DFT-PBEsol gives F30O6Te7 (R-3) a calculated smallest direct gap of 2.673 eV. DFT-r2SCAN predicts that HfIrLiSi (F-43m) has a mh* (harmonic average over directions) of 0.654 m₀. PET-MAD-S 1.6 (machine-learned potential) predicts that FrK2Cu3Sb2 (R-3m) has a VRH shear modulus G of 10.57 GPa, an E_VRH of 27.35 GPa, a C11 of 33.83 GPa, a C12 of 15.58 GPa, a C13 of 16.74 GPa and a C33 of 32.59 GPa. MS-B86bl predicts that Co5Pd4 (I4/mmm) has a total magnetic moment per atom of 1.2 μ_B/atom. rev-vdW-DF2 gives ordered Hf0.75Zr0.25S2 (R-3m) (+1.2% uniaxial strain along [1-100]) a volume per atom of 23 Å3/atom. PET-OMat-S+D3(BJ) (machine-learned potential) gives BrI3Mg4Te2 (Cm) a ΔHf of -1.2 eV per atom. DFT (LDA) gives AlAs3Ga4N2 (R3m) a volume per atom of 17 Å3/atom. vdW-DF-cx gives WZnAl2 (Pmm2) a mean density of states in a window of roughly ±0.2 eV centred on EF of 0.427 states/eV per atom, an average electron speed at the Fermi level of 4.651 10⁵ m/s and a total energy with respect to the I4/mmm structure of 100.3 meV atom⁻¹. DFT (LDA) predicts that AgAl3CoNi (I4/mmm) (I4/mmm order with 80% unlike pairs) (remark: doubtful: it includes the strain energy of another functional's geometry) has an E_rel (reference: I4/mmm ordering, 100% unlike pairs) of -5.254 meV atom⁻¹. DFT-r2SCAN gives Au3CoSn4 (P-3m1) a mean density of states in a window of roughly ±0.2 eV centred on EF of 0.399 states/eV per atom, a VRH shear modulus G of 33.25 GPa, an E_VRH of 89.79 GPa, a C11 of 134.4 GPa, a C12 of 87.15 GPa and a C13 of 73.45 GPa. DFT-PBEsol predicts that Al4Co3Ni (Im-3m) (on the lattice of Co3PtAl4) has a mean nearest-neighbor separation of 2.508 angstrom and a mean Ni-site bond distance (CN = 8) of 2.508 angstrom. r²SCAN+rVV10 gives K2NiO4Pb (P2/m) (no spin) a volume per atom of 14 Å3/atom.